## BaSrGaSbO6 (F-43m)
HSE06 hybrid DFT results
mean atomic volume: 12.6 Å^3/atom

## chalcopyrite CdGeAs₂
HSE06 hybrid DFT results
heat of formation: -0.14 eV atom⁻¹
lab value: formation enthalpy = -64.8 kJ/mol

## Si₂SbAs₃ (Pbam)
r2SCAN+rVV10 results
magnetic moment per atom: 0.00 Bohr magnetons per atom

## Zn2GaAl3 (P63/mmc)
r2SCAN meta-GGA results
ratio of the second-largest to the largest principal plasma energy: 1
solar absorptance of a flat surface: 10 %
light transmittance τv of a layer of thickness 10 nm under daylight illumination: 8 %
Q_LSP (−ε′/ε″) at 633 nm: 2.64
power reflection coefficient at 633 nm: 92 %
reflectivity difference ΔR between polarisations at λ = 633 nm: 1 points